Compound	Space group	Case	Functional	Remark	Result
CaPd₃O₄ (calcium palladium oxide)	Pm3̄n, no. 223	r2SCAN-optimized geometry	r2SCAN + spin-orbit coupling	it has a gap, or nearly one, in some functional, so may be no metal	ballistic conductance per unit area across the (001) plane 0.0552 ×10¹⁵ S/m²; ballistic conductance per unit area across the (110) plane 0.0551 ×10¹⁵ S/m²; ballistic conductance per unit area across the (111) plane 0.0557 ×10¹⁵ S/m²
the gas-phase dissociation NH2I⁻ (in loosely held pieces) → NH2 + I⁻	-	-	ωB97M-V//ωB97X-D3(BJ)	not checked against measurements	ΔE of dissociation at 0 K 0.35 eV
reaction TiCpCl3* + Al* → TiCpCl2* + AlCl* on Al-terminated Al3Ti(110)	-	-	harmonic transition-state theory on optB88-vdW//rev-vdW-DF2	the same calculation in rev-vdW-DF2 missed its lab check on barriers; a lower path, on which other bonds change too, may exist; a lower minimum lies just before the saddle	common logarithm of the rate constant of the forward reaction in s⁻¹ per site, at 200 °C and unit coverages 6.7; common logarithm of the rate constant of the forward reaction in s⁻¹ per site, at 300 °C and unit coverages 7.6; common logarithm of the rate constant of the forward reaction in s⁻¹ per site, at 400 °C and unit coverages 8.2
Si-I	-	point defect Mg_{Si}, total magnetic moment 1 μB for q = -1 and 0 μB for q = -2	HISS	such values missed their lab check	emission linewidth at 0 K for electron capture by the -1 charge state 0.18 eV; 0 K emission peak width (FWHM) for capture of a VBM hole by the -2 charge state 0.17 eV
H₃PO₄-assisted Si-O hydrolysis step in aqueous etching of SiO₂ (modeled by the Si(OSiH₃)₂(OH)-OSiH₃ cluster)	-	3 additional explicit H₂O, etchant at 1 mol L⁻¹, associative reaction path	ωB97M-V/SMD//B3LYP-D4	this method missed its lab check; the change with temperature is unreliable	overall free-energy barrier ΔG‡ (80 °C, largest climb from the reactants or any earlier minimum) 84.5 kJ/mol; lg(k/s⁻¹) per bond from Eyring theory at 80 °C and c(etchant) = 1 mol/L 0.4; overall free-energy barrier ΔG‡ (160 °C, largest climb from the reactants or any earlier minimum) 102.9 kJ/mol; lg(k/s⁻¹) per bond from Eyring theory at 160 °C and c(etchant) = 1 mol/L 0.5
wurtzite Al0.67Sc0.33N with Ga on 25% of the cation sites	-	stress-free, one quasi-random Al20Sc16Ga12N48 cell	HSE	-	ε_⊥^S (static, E ⊥ c) 9.63; ε_∥(0) for E ∥ c at fixed strain 12.69
Ca-substituted perovskite SrHfO₃ (2 Ca on Sr sites per 8 formula units)	-	1 SQS cell, stress = 0	r2SCAN+rVV10	not checked against measurements	relative energy ΔE referenced to 0.75 perovskite SrHfO₃ and 0.25 perovskite CaHfO₃ 41.6 meV per formula unit
a-InGaZnO₄ (low density, 5.53 g/cc)	-	In atom (neighbours O at 2.08, 2.15, 2.25 and 2.30 Å; nearest metal Zn at 2.91 Å; 3.59 Å from the defect) with the most spin in its sphere at an O vacancy holding one H (charge 0; as H on metal; the missing O was bonded to 2 In and 1 Ga; nearest metals Ga at 1.7 Å, In at 2.6 Å, Ga at 2.9 Å, Zn at 3.2 Å and Ga at 3.5 Å)	LAK on r2SCAN geometries	not checked against measurements; a learned potential made the glass; it may ionize in a larger cell; the isotropic part lacks core polarization; this form is never the stable one in HSE06	isotropic part of the ¹¹⁵In hyperfine tensor 4965 MHz; weakest principal hyperfine coupling to the indium-115 nucleus 4905 MHz; A_mid(¹¹⁵In) (hyperfine principal value of intermediate magnitude) 4908 MHz; strongest principal hyperfine coupling to the indium-115 nucleus 5082 MHz
CCH₂CH₂C* + O* -> CCH₂CHC* + OH* on Ir (111)	-	-	harmonic transition-state theory on rev-vdW-DF2	this method missed its lab check on barriers	common logarithm of the rate constant of the forward reaction in s⁻¹ per site, at 200 °C and unit coverages -3.4; common logarithm of the rate constant of the forward reaction in s⁻¹ per site, at 300 °C and unit coverages -0.5; common logarithm of the rate constant of the forward reaction in s⁻¹ per site, at 400 °C and unit coverages 1.5; log10 of the reverse rate coefficient in s⁻¹ per surface site at 300 °C, for unit coverages of the reacting species 4.0
interstitially dissolved oxygen at the asymmetric 22° boundary between (10 9̄ 1̄ 7) and (5 1̄1 6 7) facing planes in hcp ruthenium	-	MLFF-screened site, rank 26 out of 136 counting from the most stable, areal solute concentration 0.84 atoms/nm²	r²SCAN	the solute changed the boundary's structure	shortest oxygen-ruthenium distance 1.96 Å; QTAIM (Bader) atomic charge of the O solute -0.97 e; volume of the Voronoi polyhedron around the O solute 11.5 Å^3
Al₂O₃ (amorphous, 7.2 surface F per nm²)	-	reaction MoOCl4 → MoOCl3* + Cl*, lateral cell area: 1.11 nm²	r2SCAN+rVV10	one patch of a glass that a learned potential made; the slab has a lower form	product-state length of the newly formed Mo–F bond 2.07 Å; product-state length of the newly formed Cl–Al bond 2.24 Å
gas-phase reaction SnMe3(NiPr2) → SnHMe3 + iPrN=CMe2	-	-	ωB97M(2)//PBE0-D3(BJ)	not checked against measurements	ΔH‡ (298 K), one step 236.5 kJ/mol